DFT results

| crystal | system | method | remark | result |
|---|---|---|---|---|
| Ru(cyclo[CCHCHCHCHCH])(chd) adsorbed on Ru(10-15) | chd: 1,3-cyclohexadiene | optB88-vdW//rev-vdW-DF2 | the same calculation in rev-vdW-DF2 missed its lab check | formation energy (against Ru(s), CH4(g) and H2(g)) 8.59 eV |
| addition reaction MoO$_{2}$Br$_{2}$ + NH$_{3}$ → Mo(NH$_{2}$O)(OH)Br$_{2}$ in the gas phase | - | transition-state theory with Eckart tunneling on ωB97M-V//ωB97X-D3(BJ) | not checked against measurements; part of the path wasn't followed, so the barrier may be higher; needs a change of spin, so may be far slower; may be far slower at low pressure | log10 of the rate constant in cm³ molecule⁻¹ s⁻¹ (100 °C, triplet path, high-pressure limit) -50.9; log10 of the rate constant in cm³ molecule⁻¹ s⁻¹ (200 °C, triplet path, high-pressure limit) -43.0; log10 of the rate constant in cm³ molecule⁻¹ s⁻¹ (300 °C, triplet path, high-pressure limit) -37.8; log10 of the rate constant in cm³ molecule⁻¹ s⁻¹ (400 °C, triplet path, high-pressure limit) -34.2 |
| reaction NiCl2* + SiH3* → NiCl* + SiH3Cl* on Ni-terminated δ-Ni2Si(100) (axes b < a < c) | - | RPBE//rev-vdW-DF2 | further bonds break past the saddle | activation barrier from the separately adsorbed reactants 0.96 eV |
| the gas-phase ligand exchange Co(CH2CHCH2)(CO)3 + SiH2Cl2 → CoCl(CO)3 + SiH2ClCH2CHCH2 | - | ωB97X-D3(BJ) | - | reaction entropy at 298 K and 1 bar 59.9 J/(mol K); zero-point contribution to the reaction enthalpy -10.7 kJ/mol |